Computed values

[r2SCAN+rVV10] otherwise H-covered Si(001)-2×1, band of the Ge-H stretch of GeH bonded to Ge and two Si (one mode per cell) at the reacting site after the step GeH4(g) → GeH3* + H* (at the two atoms of one dimer (bare Ge and bare Ge)), 2.4 nm² cell (remark: not checked against measurements; this method's intensities are noisy on Si and Ge, and weak ones by twofold or more; the product may have lower forms): infrared band strength per cell for out-of-plane polarisation = 21 km/mol